Cs$_{2}$GeSi (C2/c, no. 15)
functional: r²SCAN
volumetric mass density: 3.77 g/cm3
energy relative to the most stable decomposition products: 15 meV/atom
cohesive energy per atom: 2.71 eV per atom

Sr5As3H (P63/mcm)
functional: r2SCAN+rVV10
volumetric mass density: 4.52 g/cm3
energy relative to the most stable decomposition products: -32 meV/atom
cohesive energy per atom: 3.64 eV per atom

Cs$_{9}$Ni$_{8}$O$_{17}$ (Imm2, no. 44)
functional: r2SCAN+U
volumetric mass density: 4.23 g/cm3
energy relative to the most stable decomposition products: 28 meV/atom

PRu$_{2}$Si (Pmn2$_{1}$, no. 31)
functional: r²SCAN
volumetric mass density: 8.17 g/cm3
energy relative to the most stable decomposition products: -12 meV/atom
cohesive energy per atom: 5.82 eV per atom
density of states at the Fermi energy: 0.31 per eV per atom